DFT results

Q: What does AM05 give for Ge3Si2C (P3m1) (-1% biaxial strain in the (0001) plane)?
A: The volume is 18 Å³/atom.

Q: What does r2SCAN meta-GGA give for Lu5Sn3 (P63/mcm)?
A: The volume is 26 Å³/atom.